DFT results

We ran hybrid DFT (HSE06) on P on the In site neighboring a Si atom occupying an In lattice site (PIn–SiIn) in indium(III) phosphide (charge +2, spin 1/2, about Cs symmetry, nucleus: In with 4 P at 2.54 to 2.63 Å, 6.7 Å from the atom with the most spin) (remark: the isotropic part lacks core polarization) and found that its A(¹¹⁵In) principal value (smallest in magnitude) is 111 MHz, its intermediate-magnitude principal value of the ¹¹⁵In hyperfine tensor is 113 MHz and its ¹¹⁵In HFC tensor principal value of greatest magnitude is 149 MHz.